Computed values

gaseous SnMe3(CH2SiMe3)⁺, doublet, cation of: trimethyl(trimethylsilylmethyl)tin by ωB97X-D3(BJ) => net Hirshfeld charge on the Sn atom 0.62 e, minimum Hirshfeld partial charge on any one CH3 ligand -0.02 e, most positive Hirshfeld charge of an individual coordinated methyl group 0.00 e, Hirshfeld charge on the trimethylsilylmethyl ligand 0.41 e, spin population (Hirshfeld) of the tin atom 0.14, lowest Hirshfeld spin population among the CH3 ligands 0.01
gaseous SnH2(vinyl)⁺, singlet, cation of: dihydrido(vinyl)tin by ωB97X-D3(BJ) => net Hirshfeld charge on the Sn atom 0.87 e, q_Hirshfeld of each terminal H on the central Sn 0.00 e, Hirshfeld charge of the vinyl ligand 0.13 e
gaseous Sn(vinyl)4, name: tetravinyltin by ωB97X-D3(BJ) => net Hirshfeld charge on the Sn atom 0.51 e, Hirshfeld charge on each vinyl ligand -0.13 e
gaseous SnF4(NMe3)⁺, doublet, in loosely held pieces, cation of: tetrafluoro(trimethylamine)tin by ωB97X-D3(BJ) => net Hirshfeld charge on the Sn atom 1.00 e, minimum Hirshfeld charge on a single F atom -0.25 e, maximum F partial atomic charge (Hirshfeld) -0.22 e, spin population (Hirshfeld) of the tin atom 0.00, Hirshfeld spin on each F 0.00
gaseous SnMe2⁻, doublet, anion of: dimethyltin by ωB97X-D3(BJ) => net Hirshfeld charge on the Sn atom -0.33 e, q_Hirshfeld per Me ligand -0.33 e, spin population (Hirshfeld) of the tin atom 0.87, Hirshfeld Nα − Nβ for each methyl ligand 0.07
gaseous SnEtCl3⁻, doublet, anion of: trichloro(ethyl)tin by ωB97X-D3(BJ) => net Hirshfeld charge on the Sn atom 0.34 e, Hirshfeld charge on the ethyl group -0.22 e, Hirshfeld charge on each Cl atom -0.37 e, spin population (Hirshfeld) of the tin atom 0.47, Hirshfeld spin population on the ethyl ligand 0.08, Hirshfeld spin on each Cl 0.15
gaseous Sn(acac)2, name: bis(acetylacetonato)tin by ωB97X-D3(BJ) => net Hirshfeld charge on the Sn atom 0.44 e, Hirshfeld charge on each acetylacetonato ligand -0.22 e
gaseous SnMe(NH2)2⁻, singlet, anion of: diamido(methyl)tin by ωB97X-D3(BJ) => net Hirshfeld charge on the Sn atom 0.02 e, net Hirshfeld charge on the Me ligand -0.30 e, stockholder (Hirshfeld) charge on each amido group -0.36 e
gaseous SnCl2(OH)2⁺, doublet, cation of: dichlorodihydroxotin by ωB97X-D3(BJ) => net Hirshfeld charge on the Sn atom 0.83 e, Hirshfeld charge on each Cl atom 0.01 e, sum of the O and H Hirshfeld charges in each hydroxo ligand 0.08 e, spin population (Hirshfeld) of the tin atom 0.00, Hirshfeld spin on each Cl -0.01, Hirshfeld spin per OH ligand 0.51
gaseous Sn(OMe)2⁺, doublet, rearranged, cation of: dimethoxotin by ωB97X-D3(BJ) => net Hirshfeld charge on the Sn atom 0.86 e, spin population (Hirshfeld) of the tin atom 0.03
gaseous SnCl(NMe2)2⁺, singlet, cation of: chlorobis(dimethylamido)tin by ωB97X-D3(BJ) (remark: a ground state's spin is unsure) => net Hirshfeld charge on the Sn atom 0.83 e, net Hirshfeld charge on the Cl atom -0.06 e, Hirshfeld fragment charge of each dimethylamide ligand 0.11 e
gaseous Sn(O2CH)2, name: bis(formato)tin by ωB97X-D3(BJ) => net Hirshfeld charge on the Sn atom 0.55 e, Hirshfeld charge on each formato ligand -0.28 e
gaseous SnH2(SiH3), name: dihydrido(silyl)tin by ωB97X-D3(BJ) => net Hirshfeld charge on the Sn atom 0.19 e, q_Hirshfeld of each terminal H on the central Sn -0.09 e, Hirshfeld charge on SiH3 -0.02 e, spin population (Hirshfeld) of the tin atom 0.79, Hirshfeld spin on each terminal H bound directly to the central Sn 0.04, spin population on the SiH3 fragment from Hirshfeld analysis 0.12
gaseous SnCl3⁻, singlet, anion of: tin trichloride by ωB97X-D3(BJ) => net Hirshfeld charge on the Sn atom 0.16 e, Hirshfeld charge on each Cl atom -0.39 e
gaseous SnH(CF3)⁻, doublet, anion of: hydrido(trifluoromethyl)tin by ωB97X-D3(BJ) => net Hirshfeld charge on the Sn atom -0.35 e, net Hirshfeld charge on the H atom -0.18 e, Hirshfeld charge on the CF₃ group -0.46 e, spin population (Hirshfeld) of the tin atom 0.91, spin population (Hirshfeld) of the hydrogen atom 0.02, Hirshfeld-integrated spin density ρs on the trifluoromethyl group 0.07
gaseous SnF(OH)⁻, doublet, anion of: fluoro(hydroxo)tin by ωB97X-D3(BJ) => net Hirshfeld charge on the Sn atom -0.20 e, net Hirshfeld charge on the F atom -0.42 e, charge on the hydroxy group from Hirshfeld population analysis -0.38 e, spin population (Hirshfeld) of the tin atom 0.90, spin population (Hirshfeld) of the fluorine atom 0.04, Hirshfeld Nα − Nβ for the hydroxo ligand 0.06
gaseous SnMe2Cl2⁺, doublet, cation of: dichlorodimethyltin by ωB97X-D3(BJ) => net Hirshfeld charge on the Sn atom 0.69 e, minimum Hirshfeld partial charge on any one CH3 ligand 0.12 e, most positive Hirshfeld charge of an individual coordinated methyl group 0.30 e, Hirshfeld charge on each Cl atom -0.06 e, spin population (Hirshfeld) of the tin atom 0.14, lowest Hirshfeld spin population among the CH3 ligands 0.07
gaseous Sn(SiCl3)Cl3⁺, doublet, cation of: trichloro(trichlorosilyl)tin by ωB97X-D3(BJ) => net Hirshfeld charge on the Sn atom 0.55 e, Hirshfeld charge on the trichlorosilyl ligand 0.56 e, q_Hirshfeld of each terminal Cl on the central Sn -0.04 e, spin population (Hirshfeld) of the tin atom 0.23, Hirshfeld spin population on the trichlorosilyl ligand 0.50, Hirshfeld spin on each terminal Cl bound directly to the central Sn 0.09
gaseous SnH2Cl2⁺, doublet, cation of: dichlorodihydridotin by ωB97X-D3(BJ) => net Hirshfeld charge on the Sn atom 0.74 e, Hirshfeld charge on each H atom 0.02 e, Hirshfeld charge on each Cl atom 0.11 e, spin population (Hirshfeld) of the tin atom 0.00, Hirshfeld spin on each H 0.00, Hirshfeld spin on each Cl 0.50
gaseous SnMe2Br2, name: dibromodimethyltin by ωB97X-D3(BJ) => net Hirshfeld charge on the Sn atom 0.51 e, q_Hirshfeld per Me ligand -0.06 e, Hirshfeld charge on each Br atom -0.19 e
gaseous Sn(O)Me, name: methyloxotin by ωB97X-D3(BJ) => net Hirshfeld charge on the Sn atom 0.44 e, net Hirshfeld charge on the O atom -0.33 e, net Hirshfeld charge on the Me ligand -0.11 e, spin population (Hirshfeld) of the tin atom 0.08, spin population (Hirshfeld) of the oxygen atom 0.80, CH3 spin population (Hirshfeld) 0.12
gaseous SnCl4(thf)⁺, doublet, in loosely held pieces, cation of: tetrachloro(tetrahydrofuran)tin by ωB97X-D3(BJ) => net Hirshfeld charge on the Sn atom 0.57 e, minimum Hirshfeld charge on a single Cl atom -0.13 e, maximum Cl partial atomic charge (Hirshfeld) -0.07 e, spin population (Hirshfeld) of the tin atom 0.00, lowest spin population on an individual chlorine atom from Hirshfeld analysis 0.00, maximum Hirshfeld atomic spin population for Cl 0.01
gaseous SnH2(tBu)⁺, singlet, cation of: (tert-butyl)dihydridotin by ωB97X-D3(BJ) => net Hirshfeld charge on the Sn atom 0.81 e, q_Hirshfeld of each terminal H on the central Sn -0.02 e, Hirshfeld charge q(tBu) 0.23 e
gaseous SnMe(OMe), name: methoxo(methyl)tin by ωB97X-D3(BJ) => net Hirshfeld charge on the Sn atom 0.43 e, net Hirshfeld charge on the Me ligand -0.16 e, net Hirshfeld charge on the methoxide ligand -0.27 e
gaseous Sn(tBu)(NMe2)⁻, doublet, anion of: (tert-butyl)(dimethylamido)tin by ωB97X-D3(BJ) => net Hirshfeld charge on the Sn atom -0.15 e, Hirshfeld charge q(tBu) -0.41 e, q_Hirshfeld(NMe2) -0.44 e, spin population (Hirshfeld) of the tin atom 0.80, Hirshfeld spin population on the tert-butyl ligand 0.11, Hirshfeld spin density on the NMe2 ligand 0.09
gaseous SnCl3I, name: trichloroiodotin by ωB97X-D3(BJ) => net Hirshfeld charge on the Sn atom 0.49 e, Hirshfeld charge on each Cl atom -0.15 e, net Hirshfeld charge on the I atom -0.02 e
gaseous SnHI2, name: hydridodiiodotin by ωB97X-D3(BJ) => net Hirshfeld charge on the Sn atom 0.30 e, net Hirshfeld charge on the H atom -0.06 e, Hirshfeld charge on each I atom -0.12 e, spin population (Hirshfeld) of the tin atom 0.59, spin population (Hirshfeld) of the hydrogen atom 0.10, Hirshfeld spin on each I 0.15
gaseous SnEtCl, name: chloro(ethyl)tin by ωB97X-D3(BJ) => net Hirshfeld charge on the Sn atom 0.42 e, Hirshfeld charge on the ethyl group -0.16 e, net Hirshfeld charge on the Cl atom -0.26 e
gaseous SnMe3(CH2tBu)⁺, doublet, cation of: trimethyl(neopentyl)tin by ωB97X-D3(BJ) => net Hirshfeld charge on the Sn atom 0.64 e, q_Hirshfeld per Me ligand -0.01 e, Hirshfeld charge on the neopentyl ligand 0.39 e, spin population (Hirshfeld) of the tin atom 0.18, Hirshfeld Nα − Nβ for each methyl ligand 0.03, Hirshfeld spin population on the neopentyl ligand 0.72
gaseous SnCl3(NH2)⁺, doublet, cation of: amidotrichlorotin by ωB97X-D3(BJ) => net Hirshfeld charge on the Sn atom 0.70 e, Hirshfeld charge on each Cl atom -0.04 e, Hirshfeld fragment charge of the amide (NH2) ligand 0.42 e, spin population (Hirshfeld) of the tin atom 0.03, Hirshfeld spin on each Cl 0.00, amido ligand spin population (Hirshfeld) 0.95
gaseous SnOBr2⁺, doublet, cation of: dibromooxotin by ωB97X-D3(BJ) => net Hirshfeld charge on the Sn atom 0.85 e, net Hirshfeld charge on the O atom -0.10 e, Hirshfeld charge on each Br atom 0.13 e, spin population (Hirshfeld) of the tin atom 0.03, spin population (Hirshfeld) of the oxygen atom 0.97, Hirshfeld spin on each Br 0.00
gaseous SnMe2(tBu), name: (tert-butyl)dimethyltin by ωB97X-D3(BJ) => net Hirshfeld charge on the Sn atom 0.34 e, q_Hirshfeld per Me ligand -0.13 e, Hirshfeld charge q(tBu) -0.08 e, spin population (Hirshfeld) of the tin atom 0.71, Hirshfeld Nα − Nβ for each methyl ligand 0.08, Hirshfeld spin population on the tert-butyl ligand 0.13